Computed values

trigonal AlBN2 in P3m1, -1.2% (0001) biaxial strain; GGA-PBE; mean atomic volume 8 Å³ per atom